formula & space group & case & theory & result & lab value \\
\hline
Sc & Fm-3m & (111) surface, 8.1 Å film & SCAN & DOS near E$_F$ (about ±0.2 eV) 2.143 states/eV per atom & - \\
GeSi$_4$C$_4$Sn & Cm & indium at the silicon position (In$_{Si}$) (site 1 of 4), on 1 of 12 sublattice sites & DFT-r2SCAN & cell length a 11.24 Å; unit cell dimension b 3.278 Å; lattice constant c 8.362 Å; average distance from the dopant site to its 3 nearest neighbors 2.195 Å; volume change per atom 3.112 % & - \\
T′-La$_2$CuO$_4$ & I4/mmm & - & DFT-PBEsol & cell length a 3.962 Å; lattice constant c 12.49 Å; density ρ 6.866 g cm⁻³; average nearest-neighbour interatomic distance 2.194 Å; shortest interatomic distance d$_{min}$ 1.981 Å & a = 3.814, c = 13.15 Å (tetragonal, tetragonal approximation of orthorhombic structure); La2CuO4 (Cmce): density 7.03 g/cm³ (single crystal, annealed in N2) \\
AlBN$_2$ & P3m1 & - & DFT-PBE & calculated E$_g$ 4.16 eV & - \\